AsCa$_{4}$NTe [Cmcm], sulfur incorporated on the arsenic sublattice (SAs), 1 out of 4
functional: PBEsol
theoretical widest gap near the Fermi level: 0.797 eV
theoretical gap between filled and empty levels: 0.000 eV

Mg$_{2}$Pd$_{8}$Zn [P4/mmm], lithium incorporated on the palladium sublattice (LiPd) (site 1 of 3), 1 out of 32
functional: r2SCAN
lattice constant a: 3.971 Å
lattice constant c: 10.81 Å
mean distance from the doped site to its 12 nearest neighbours: 2.760 Å
change in volume per atom: -0.223 %